First-principles data

| formula | system | method | remark | core-level Zr 3d5/2 binding-energy shift (relative to Zr bonded to 3 N and 5 C in gaseous ZrCp(NMe2)3) [eV] |
|---|---|---|---|---|
| hydroxylated m-ZrO2(-111) slab with 4.5 bridge-bonded OH per nm² of surface | Zr atom (in C7H11NZr; bonded to N and 5 C, and to 3 O of the surface) of the adsorbed product of the step O-H* + O-Zr(C5H5)(NMe2)2* → (O)2Zr(C5H5)(NMe2)* + HNMe2 (earlier: ZrCp(NMe2)3 binds at O-H and loses NMe2 as HNMe2), 0.75 nm⁻² coverage | PBEsol ΔSCF on r2SCAN+rVV10 geometries | not checked against measurements; the product may have lower forms; less sure for a transition metal in a compound | 0.14 |